Computed values

Formula; Space group; System; Method; Remark; Result
zinc-blende Si0.5Ge0.5; No. 216; Mn_i defect, an ordered alloy, charge 0, spin 3/2, about C3v symmetry, nucleus: Si with 4 Ge at 2.38 to 2.40 Å, 4.64 Å from the atom with the most spin, mean of 3 alike; PBEsol on HSE06 geometries; the ground state is unsure; N↑ − N↓ in the atom's Voronoi cell 0.001 electrons
clean GaAs(110); -; reaction Sb2(g) → Sb2* (adsorption of a growth species), 1.35 nm² cell; HSE06-D3(BJ)//r²SCAN+rVV10; not checked against measurements; adsorption energy E_ad (more negative means stronger binding) -2.27 eV
the aqueous cleavage of the Si-F bond of Si(SiH3)3-F (a cluster model of silicon after a halogen's etch) by OH⁻; -; 6 further explicit waters, etchant at 1 mol/L, associative path; ωB97M-V/C-PCM//B3LYP-D4; "this method missed its lab check; the change with temperature is unreliable"; log10(k_Eyring/s⁻¹) per bond at 80 °C with 1 mol/L etchant 9.0
(111) facet of Y2O3 in the bixbyite structure, hydroxylated to 3.1 bridging OH per nm²; -; "C atom (in C2H6In; bonded to 3 H and In; C-In 2.18 Å) of the adsorbed product of the step O-H* + InMe3 → O-InMe2* + CH4, surface coverage 0.52 nm⁻²"; PBEsol ΔSCF on r²SCAN+rVV10 geometries; "its lab check passed, but had no case like this; the product may have lower forms"; binding energy E_b of the carbon 1s level with respect to the vacuum level of the surface without adsorbates (calibrated to one measured line) 288.29 eV
subsurface interstitial F under the Al-terminated RuAl(100) surface; -; the most weakly bound atom of an adsorbed layer of 9.8 F atoms/nm² (7 per cell), with the others left on the surface, most stable site up to 2.15 Å deep; r²SCAN+rVV10 on rescaled rev-vdW-DF2 geometries; the same calculation in rev-vdW-DF2 missed its lab check on pure metals; energy with respect to surface-adsorbed F 2.50 eV
ordered Hf0.5Zr0.5O2; No. 7; H_i–Ti_Hf, polar orthorhombic phase, Hf and Zr in alternate (001) planes, charge 0, spin 1/2, about C1 symmetry, nucleus: O with 1 Ti at 2.08 Å, 2 Zr at 2.13 to 2.24 Å and 1 Hf at 2.21 Å, 2.08 Å from the atom with the most spin; r²SCAN on HSE06 geometries; in a test radical the isotropic part was over 25% off the all-electron value; "a_iso(¹⁷O) 0.74 MHz; uniaxial hyperfine constant b of the oxygen-17 nucleus (A∥ = a + 2b) -2.44 MHz"
ferroelectric LN; No. 161; Mn_Li defect; HSE; "a less sure level; this method missed its lab check on levels"; "no-phonon line energy for hole trapping by the defect in charge state +1 2.66 eV; Franck–Condon relaxation energy on hole trapping by the +1 charge state 1.67 eV; ⟨ħω⟩ (h⁺ capture, initial q = +1) 58 meV; lower bound on the HR factor for hole capture at charge +1 28.9; classical barrier height E_b for nonradiative h⁺ capture at q = +1 0.15 eV; peak emission energy E_em for hole capture at charge +1 (if radiative) 0.99 eV"
step from cyclo[C(CH2O)CHCHCHCH]* and O* (initial state) to cyclo[C(CHO)CHCHCHCH]* and OH* (final state) on the Rh(100) facet; -; -; harmonic transition-state theory on r²SCAN+rVV10//rev-vdW-DF2; the same calculation in rev-vdW-DF2 missed its lab check on barriers; "log10 of the forward rate constant in site⁻¹ s⁻¹ at 200 °C and unit coverages -0.6; log10 of the forward rate constant in site⁻¹ s⁻¹ at 300 °C and unit coverages 1.7; log10 of the forward rate constant in site⁻¹ s⁻¹ at 400 °C and unit coverages 3.4; log₁₀(k_−1/s⁻¹), reverse step, per site with θ = 1 for each reacting adsorbate, T = 300 °C -0.9"
SiF4 adsorbed on hydroxylated monoclinic HfO2(001), with 7.6 bridging OH per nm²; -; coverage 0.95 per nm², intact; ωB97M-V//r²SCAN+rVV10; not checked against measurements; adsorption energy (negative if bound) -1.54 eV
H2 adsorbed on I-precovered Mo(321) with 6.3 I atoms per nm²; -; slab area 1.11 × 10⁻¹⁴ cm² per cell; optB88-vdW//rev-vdW-DF2; "the same calculation in rev-vdW-DF2 missed its lab check on clean surfaces; an adsorbed state may be short-lived"; adsorption energy E_ads (negative = bound) -0.07 eV
I-substituted InGaZnO4 (R3m, 2.78% of the O sublattice, 1.4×10²¹ cm⁻³); -; Ga and Zn in separate layers, periodic neutral dopants, site beside 1 Ga and 3 Zn, undoped r2SCAN lattice, no SOC; HSE06 on r²SCAN geometries; not checked against measurements; Fermi energy measured from the bottom of the conduction band in the dopant-free host with as many added electrons and a uniform neutralizing background 1.374 eV
β-gallium(III) oxide; -; V_O–Hf_Ga, Ga site: 6-fold O coordination, mean distance 2.00 Å, O site: 3-fold Ga coordination, mean distance 1.87 Å, net moment 1 μB (q = +2) and 0 μB (q = +1), metastable geometry for q = +2; r²SCAN; "one charge is never the lowest (negative U); the pair isn't bound at some charges"; "total mass-weighted distortion ΔQ (+2/+1) 3.75 amu^½ Å; largest single-atom relaxation between charge states +2 and +1 0.26 Å"
V_O–2H complex near the a-HfO2/monolayer WS2 interface; -; depth in a-HfO2 = 1.1 Å, relative to interface 1; TASK; "one site in one model; shallow levels aren't counted; the passivant doesn't stay bonded at the defect; the defect moves or rebonds away from this site"; "equilibrium charge state at E_F = E_VBM of monolayer WS2 4 e; stable defect charge at E_C − E_F = 0 in 1L WS2 2 e"
rutile germania; No. 136; Zn_Ge defect, spin state with total moment 3 μB for defect charge +1 and 2 μB for defect charge 0; HSE; such values missed their lab check; "accepting-mode phonon energy ħΩ for charge state +1, along the +1/0 configuration coordinate 49 meV; lattice relaxation energy in charge state 0, starting from the relaxed structure of charge state +1 0.71 eV; Huang–Rhys factor on the q = 0 potential energy surface, starting from the q = +1 structure 11; accepting-mode phonon energy ħΩ for charge state 0, along the +1/0 configuration coordinate 54 meV; PL FWHM (0 K, electron capture, initial charge +1) 0.53 eV"
reaction SiCH3* → CH3* + Si* on Si/Ti-terminated C54-TiSi2(131) (axes a < b < c); -; -; optB88-vdW//rev-vdW-DF2; not checked against measurements; ΔE_rxn (species adsorbed separately) 0.08 eV
the reaction Al(CH3)* + H* → Al* + CH4* on Al-terminated Ni2Al3(10-11); -; -; r²SCAN+rVV10//rev-vdW-DF2; the same calculation in rev-vdW-DF2 missed its lab check; reaction barrier referenced to the separately adsorbed reactants 1.92 eV
the aqueous cleavage of the Al-O bond of Al(OH)2(H2O)-OSi(OH)3 (a cluster model of a silicate of Al) by NH3; -; 3 further explicit waters, etchant at 1 mol/L, a path on which the metal first binds the new group; ωB97M-V/SMD//B3LYP-D4; "this method missed its lab check; includes the metal's uptake of water; the metal may hold too few waters; forms with a further bridge, which can be much lower, were left out"; Gibbs free energy of the first intermediate (bond intact, new non-water ligand on the metal) relative to the separated reactants at 25 °C -19.5 kJ/mol
(0001)-oriented wurtzite AlN between shorted (111)-oriented aluminum electrodes; -; 8 cation planes thick, fcc Al strained to fit the film, abrupt single-domain model, polarized from bottom to top, with one N vacancy in the layer of cation plane 7 from the bottom, one per 58 Å², neutral cell, planes counted from the interface that the polarization points away from; r²SCAN+rVV10; "not checked against measurements; an electrode reconstructed"; "Bader charge averaged over the cations in cation plane 7 2.24 e; Bader charge averaged over the cations in cation plane 8 2.02 e"
N on O's site near the interface of amorphous Al2O3 on amorphous InGaZn4O7; -; 6.4 Å into the amorphous InGaZn4O7 from interface 1, at a site bonded to 1 Ga + 1 In + 2 Zn, Fermi level at the VBM of amorphous InGaZn4O7, against N2 molecules and O2 molecules; r²SCAN; "one site in one model; includes a wider rearrangement of the stack; not checked against measurements"; "E_f (q = +2) 3.14 eV; E_f (q = +1) 3.72 eV"
the aqueous cleavage of the Mo-O bond of MoO2(OH)-OMoO2OH (a cluster model of MoO3) by HF with H3O⁺; -; 3 further explicit waters, etchant at 1 mol/L, its parts already together, a path on which the metal first binds the new group; PBE0-D3(BJ)/SMD//B3LYP-D4; "this method missed its lab check; the change with temperature is unreliable; rough, as its top isn't a saddle; the metal has fewer neighbors than in many solids, so may react far more easily than its film; the metal may hold too few waters; ωB97M-V's barriers on metals are below measured ones; forms with a further bridge, which can be much lower, were left out"; log10 of the per-bond transition state theory rate in s⁻¹ at 80 °C with 1 M preformed etchant complex 4.9
HfO2 in the polar orthorhombic Pca2_1 structure with S substituted on 3.12% of the anion sites; -; σ = 0, Hf32O62S2 supercell; DFT-LDA; not checked against measurements; mean optical dielectric constant 5.40
amorphous In-Ga-O with In:Ga = 1:2; -; "O atom (neighbours Ga at 1.78 Å (which has 4 O), Ga at 1.79 Å (4 O); 3.12 Å from the defect) at an O vacancy (charge +2; the missing O was bonded to 2 In and 1 Ga; nearest metals In at 2.2 Å, In at 2.3 Å, Ga at 2.8 Å, Ga at 3.3 Å and Ga at 3.5 Å), broadening width 1 eV, energies corrected to reproduce the experimental peak in ZnO"; LAK with a full core hole on r²SCAN geometries; "such values missed their lab check; a learned potential made the glass; includes a lasting rearrangement of the glass"; "oxygen K-edge XAS onset (0.25 Mb cross-section threshold) 531.83 eV; intensity-weighted mean energy of the O K-edge absorption (528–548 eV) 538.48 eV; 1st peak energy in O K-XANES (of 3 peaks) 534.3 eV; E_peak (O K-edge XAS, 2nd of 3 peaks) 537.4 eV; energy of the 3rd of 3 absorption maxima at the oxygen K edge 546.5 eV"
wurtzite AlN; P63mc; Li on Al's site next to Ti on Al's site, charge -1, atom: Ti with 4 N at 1.83 to 1.99 Å, part of the defect; PBEsol ΔSCF on r²SCAN geometries; such values missed their lab check, which had only other elements; Ti 2p BE shift referenced to the titanium-on-aluminum defect with charge +1 -1.20 eV
polar o-phase (Pca21) HfO2 (010) film with 6 layers of metal ions and vacuum on both sides; -; polar axis c, 2×1 cell, bare, doped with 1 Al for Hf and 1 interstitial H per 53 Å² cell, dopants in the second cation layer at the face with the higher vacuum level before doping; LDA on r²SCAN+rVV10 geometries; the same calculation in r2SCAN+rVV10 missed its lab check; Al segregation energy ΔE_seg (mid-film reference, negative when energetically preferred) -0.939 eV per Al
amorphous 3:1:1 indium-gallium-zinc oxide; -; "Zn atom (bonded to 4 O; 3.52 Å from the defect) at an O vacancy (charge 0; the missing O was bonded to 4 In; nearest metals In at 1.9 Å, In at 2.3 Å, In at 2.6 Å, In at 2.6 Å and In at 2.8 Å)"; r²SCAN; "not checked against measurements; a learned potential made the glass; it may ionize in a larger cell; with the core hole its sign may differ"; "initial-state Zn 1s core-level shift (CLS) from the mean Zn binding energy in the defect-free film -0.14 eV; initial-state chemical shift of the Zn 1s XPS binding energy from the same atom's defect-free value -0.04 eV"
monoclinic-phase HfO2(001) capacitor with Ti3AlC(001) electrodes; -; "Al atom (bonded to 1 O at 1.86 Å and 6 Ti at 2.73 to 3.18 Å; 2.8 Å from the defect's centre; in the electrode's outer plane) at Si on Ti's site (in the electrode's outer plane) in a stack"; r²SCAN; "one small model of the interface; atoms move off their sites; the stack's own moments are left out"; ground-state atoms-in-molecules (AIM) charge on Al 0.04 e
interstitial O near the interface of amorphous La2O3 on amorphous SiO2; -; 2.0 Å into the amorphous SiO2 from interface 1, bonded to 1 La + 1 O + 1 Si at charge 0, bonded to 2 Si at charge -2; HSE; one site in one model; "total spin magnetisation in charge state -2 0.00 μ_B; length of the shortest bond formed by the O atom, with Si, charge state -2 1.622 Å; intrinsic atomic orbital (IAO) partial charge of O in charge state -2 -0.93 e"
molybdenum phosphide; No. 187; decohesion between adjacent (10-11) planes, WC prototype, cleavage through the 1.75 Å interlayer gap, complementary Mo and P terminations; r²SCAN; -; "dangling-bond density of the as-cut surface 21.9 per nm²; longitudinal elastic constant normal to the plane 461 GPa"
a-Si3N4 terminated by F (4.3 nm⁻²) and NH (4.3 nm⁻²); -; "O atom (bonded to H and C, and to Si of the surface; donating an H bond to N) of intact adsorbed MeOH, surface coverage 0.86 nm⁻²"; r²SCAN ΔSCF on r²SCAN+rVV10 geometries; "its lab check passed, but had no case like this; one small patch, and a learned potential made the glass; the surface is metastable, as it has a lower form"; binding energy E_b of the oxygen 1s level with respect to the vacuum level of the surface without adsorbates (calibrated to one measured line) 538.91 eV
Si(100)-(2×1), with one OH and one H on each dimer, and every OH on the same side of the row; -; "reaction O-H* + O-Ta(NMe2)4* → (O)2Ta(NMe2)3* + HNMe2 (later ligand exchange; following O-H* + Ta(NMe2)5 → O-Ta(NMe2)4* + HNMe2; the grafted Ta is bonded to one O of the surface), 1.18 nm² cell"; r²SCAN+rVV10; may be largely strain; length of the newly formed Ta–O bond in the product 1.94 Å
amorphous In-Ga-O with In:Ga = 1:5; -; "O atom (neighbours Ga at 1.84 Å (which has 4 O), Ga at 1.89 Å (4 O), Ga at 1.95 Å (5 O); 2.71 Å from the defect) at an O vacancy (charge 0; the missing O was bonded to 3 Ga; nearest metals Ga at 1.5 Å, Ga at 1.8 Å, Ga at 2.4 Å, Ga at 2.9 Å and In at 3.6 Å)"; LAK with a full core hole on r²SCAN geometries; "such values missed their lab check; a learned potential made the glass"; "ΔE_onset (O K-edge XAS, relative to the same atom without the defect) 0.11 eV; O K-edge XANES centroid shift (same atom, with defect minus without) -0.23 eV"
Al(CH3)2Br adsorbed on Al-terminated D023-ZrAl3(110); -; -; detailed balance with unit sticking on rev-vdW-DF2; "this method missed its lab check on binding energies; some starts fell apart, so it may be short-lived"; "log10 of the rate constant for desorption in s⁻¹ at 200 °C 2.3; log10 of the rate constant for desorption in s⁻¹ at 300 °C 5.0; log10 of the rate constant for desorption in s⁻¹ at 400 °C 6.8"